Calculated properties

[RPBE//r2SCAN+rVV10] amorphous SiO2 (4.1 OH/nm²), etch step (*O)3Si(OH) + HF(g) + NH3(g) → (*O)3SiF + H2O(g) + NH3(g) (HF replacing OH, with NH3 as the proton's relay), initial Si site coordination: 4 O at 1.60/1.63/1.64/1.64 Å, A_cell = 1.45 nm² (remark: not checked against measurements; a proton is already shared or passed in the adsorbed state; one patch of a glass that a learned potential made; one site of one small amorphous model; the surface is metastable, as it has a lower form): co-adsorption energy of both molecules before reaction (negative if bound) = -1.20 eV
[HSE06-D3(BJ)//r2SCAN+rVV10 with a CCSD(T) cluster correction] β-Si3N4(0001) with NH2 and NH coverages of 6.0 and 6.0 nm⁻², etch step (*N)2(*NH)Si(OH) + H2O(g) + NH3(g) → (*N)(*NH)Si(OH)2 + *NH + NH3(g) (H2O breaking the Si-N back bond (to *N), with NH3 as the proton's relay), cell area 1.50 nm² (remark: not checked against measurements): co-adsorption energy of both molecules before reaction (negative if bound) = -0.85 eV, reaction energy (from the separated reactants to the separated products) = 1.02 eV, reaction energy (from the separated reactants to the adsorbed products, before desorption) = 0.72 eV
[RPBE//r2SCAN+rVV10] germanium (100) surface in the 2×1 reconstruction with one hydrogen atom at each end of every dimer, etch step (*Ge)2GeF2 + HF(g) + NH3(g) → (*Ge)GeF3 + *GeH + NH3(g) (HF breaking the Ge-Ge back bond, with NH3 as the proton's relay; once the site has reacted with 1 HF), cell area 1.28 nm² (remark: not checked against measurements): co-adsorption energy of both molecules before reaction (negative if bound) = -0.32 eV, reaction energy (from the separated reactants to the separated products) = 0.29 eV, reaction energy (from the separated reactants to the adsorbed products, before desorption) = 0.34 eV, desorption energy of the gaseous product = -0.04 eV
[RPBE//r2SCAN+rVV10] (OH + H)/Si0.5Ge0.5(100) (one Si–OH and one Ge–H per dimer, alternate sides of the row), etch step (*GeH)(*Si)2Si(OH) + H2O(g) + H2O(g) → (*Si)2Si(OH)2 + *GeH2 + H2O(g) (H2O breaking the Si-Ge dimer bond, with a second H2O as the proton's relay), central Si, starting bonds to O/Si/Si/Ge = 1.66/2.35/2.36/2.47 Å, dissociation of the 2.47 Å bond, 1.22 nm² per cell (remark: not checked against measurements; one random arrangement of the alloy): co-adsorption energy of both molecules before reaction (negative if bound) = -0.56 eV, reaction energy (from the separated reactants to the separated products) = -0.36 eV, reaction energy (from the separated reactants to the adsorbed products, before desorption) = -0.39 eV, desorption energy of the gaseous product = 0.03 eV